DFT results

According to r²SCAN+rVV10, a gain peak (mostly the Ge-H stretch of GeH bonded to B, Ge and two Si) in the infrared difference spectrum (after less before, reacting groups only, field normal to the surface, 20 cm-1 line width) of the step BH3(g) → BH2* + H* (at the two atoms of one dimer (bare Ge and bare Ge)) on bare silicon (001) surface with a 2×1 reconstruction (simulation cell of 2.4 nm²) (remark: the product may have lower forms) has a vibrational frequency in the harmonic approximation of 2010 cm⁻¹. According to PBEsol, the band of the N-C stretch of CH3 bonded to N (mixed with the N-C stretch of CH2 bonded to C and N; skeletal bend at Hf bonded to five N; the higher in wavenumber of 2 such; one mode per cell) at the reacting site after the step N-H* + Hf(NEtMe)4 → N-Hf(NEtMe)3* + HNEtMe on SiO2(101) (α-cristobalite, 4.9 NH2/nm²) (simulation cell of 1.6 nm²) (remark: such values missed their lab check in r2SCAN+rVV10; one of several forms of this termination; the product may have lower forms) has a vibrational frequency in the harmonic approximation of 1133 cm⁻¹.